DFT results

[harmonic transition-state theory on optB88-vdW//rev-vdW-DF2] the reaction N2O* → N2* + O* on Mo(110) precovered with 4.5 N(CH3)2 per nm², 1.12 nm² cell (remark: the same calculation in rev-vdW-DF2 missed its lab check on clean surfaces' barriers; the barrier may be far too high, as the path may not begin at the reactant's lowest pose; the barrier may be far too high, as the top wasn't joined to the reactant; no saddle, as the path falls straight to the products): log10 of the backward rate constant in s⁻¹ (300 °C, per site at unit coverages) = -20.2
[r2SCAN on HSE06 geometries] 2H-aluminium nitride, zinc dopant on an aluminum site next to a zirconium dopant on an aluminum site, charge +1, spin 1/2, about Cs symmetry, nucleus: N with 3 Al at 1.85 to 1.88 Å and 1 Zn at 1.96 Å, 3.3 Å from the atom with the most spin, mean of 2 alike (remark: in a test radical the isotropic part was over 25% off the all-electron value): isotropic ¹⁴N hyperfine coupling a = 3.54 MHz, axial ¹⁴N hyperfine coupling b (A∥ = a + 2b) = 3.33 MHz
[HSE06] interstitial Ga near the interface of amorphous SiO2 on amorphous InGaZnO4 (model 2), 0.9 Å deep in a-InGaZnO4 from interface 2, 5 O bonded in charge state +3, 3 O + 1 Si bonded in charge state +1 (remark: one site in one model; shallow levels aren't counted): stable charge across the gap of amorphous InGaZnO4 = 3 e
[LAK on r2SCAN geometries] Ga-Zn-O in the amorphous phase (Ga:Zn at. ratio 1:1), Zn atom (bonded to 3 O and 1 H; to 4 O without the defect; 1.95 Å from the defect) at an O vacancy holding two H (charge +2; as one H on metal and a hydroxyl; the missing O was bonded to 2 Ga and 1 Zn; nearest metals Ga at 1.8 Å, Zn at 2.2 Å, Ga at 2.9 Å, Zn at 3.1 Å and Ga at 3.2 Å) (remark: such values missed their lab check; a learned potential made the glass): quadrupole coupling C_Q of ⁶⁷Zn = 37.7 MHz
[r2SCAN ΔSCF on r2SCAN+rVV10 geometries] pristine tungsten (110) substrate, F atom (bonded to C; one of 5 alike) of intact adsorbed hexafluoroacetylacetone (enol), coverage 0.88 × 10¹⁴ cm⁻² (remark: not checked against measurements): core-level F 1s binding-energy shift (relative to F bonded to C in gaseous Hhfac, a weighted mean over 6 such atoms, after adding the adsorbate-free surface's work function) = -2.13 eV, initial-state part of the F 1s shift (relative to F bonded to C in gaseous Hhfac, a weighted mean over 6 such atoms, after adding the adsorbate-free surface's work function) = -0.15 eV, final-state (screening) part of the F 1s shift (relative to F bonded to C in gaseous Hhfac, a weighted mean over 6 such atoms, after adding the adsorbate-free surface's work function) = -1.98 eV
[harmonic transition-state theory on RPBE//rev-vdW-DF2] WCl5(ads) → WCl4(ads) + Cl(ads) on WSi2(112) (tetragonal, Si termination, W precoverage 18.5 nm⁻²), cell cross-section 1.24 nm^2 (remark: an adsorbed state may be short-lived; it may split as it lands; the layer is metastable; the saddle is mainly another motion than the bond's breaking; may be too fast, as any rise to the separated fragments isn't counted; further bonds break past the saddle): log10 of the forward rate constant in s⁻¹ (200 °C) = 11.8, log10 of the forward rate constant in s⁻¹ (300 °C) = 12.0, log10 of the forward rate constant in s⁻¹ (400 °C) = 12.1
[r2SCAN+rVV10//rev-vdW-DF2] the reaction Ru(CH3)Cp(CO)2* → Ru(CH3)Cp(CO)* + CO* on Ru(0001) precovered with 7.5 NH per nm², 1.59 nm² cell (remark: the same calculation in rev-vdW-DF2 missed its lab check on clean surfaces' barriers; the layer has a lower arrangement that the search missed): activation barrier from the adsorbed reactant = 0.23 eV, energy of the transition state relative to the gas-phase reactant = -2.54 eV, energy of the transition state less that on the clean surface, both relative to the gas = 0.58 eV
[transition-state theory on r2SCAN+rVV10] single tungsten adatom on Ta(110) whose surface layer is a quarter Au (remark: not checked against measurements; the added element's arrangement is assumed): rate per path of hopping in the easiest direction (25 °C) = 8.6e-14 s⁻¹, rate per path of hopping in the easiest direction (100 °C) = 1.2e-08 s⁻¹, rate per path of hopping in the easiest direction (250 °C) = 0.0081 s⁻¹, rate per path of hopping in the easiest direction (400 °C) = 14 s⁻¹
[PBEsol] (101)-oriented alpha-cristobalite SiO2 with 4.9 Q3 Si-OH surface sites per nm², band of the rock of CH3 bonded to O (6 modes per cell) at the reacting site before the step O-Hf(OMe)3* + H2O → O-Hf(OH)(OMe)2* + MeOH (earlier: Hf(OMe)4 monomer binds at O-H and loses OMe as MeOH), supercell cross-section 1.6 nm² (remark: not checked against measurements): infrared intensity (per cell, field normal to the surface) = 3.2 km/mol
[r²SCAN] amorphous In-Ga oxide (In:Ga = 2:1), O atom (bonded to 1 In and 2 Ga; 3.15 Å from the defect) at an O vacancy (charge +2; the missing O was bonded to 2 In and 1 Ga; nearest metals Ga at 1.9 Å, In at 2.5 Å, In at 2.8 Å, In at 3.2 Å and In at 3.6 Å) (remark: not checked against measurements; a learned potential made the glass; includes a lasting rearrangement of the glass; without the cell's charged background, about 0.2 eV higher per unit of positive charge; with the core hole its sign may differ): initial-state O 1s binding-energy shift (relative to its element's mean in the defect-free film) = 0.05 eV, initial-state O 1s binding-energy shift (relative to the same atom without the defect) = -0.15 eV
[r²SCAN] cadmium(II) telluride (space group F-43m), uniaxial strain ⊥ (100), zero transverse strain: volume change (at 1.2% tensile strain) = 1.2 %, volume change (at 3% tensile strain) = 3.0 %, volume change (at 6% tensile strain) = 6.0 %, volume change (at 9% tensile strain) = 9.0 %, volume change (at 12% tensile strain) = 12.0 %, volume change (at 15% tensile strain) = 15.0 %
[r2SCAN ΔSCF on r2SCAN+rVV10 geometries] hydroxyl-terminated α-Al2O3(0001) at a bridging OH coverage of 15.3 nm⁻², O atom (in C4H10AlO; bonded to C and Al; accepting an H bond from O) of the adsorbed product of the step O-H* + AlMe2(OiPr) → O-AlMe(OiPr)* + CH4, coverage 0.73 × 10¹⁴ cm⁻² (remark: its lab check passed, but had no case like this; the product may have lower forms): core-level O 1s binding-energy shift (relative to the substrate's own line) = 0.39 eV, initial-state part of the O 1s shift (relative to the substrate's own line) = 0.06 eV, final-state (screening) part of the O 1s shift (relative to the substrate's own line) = 0.33 eV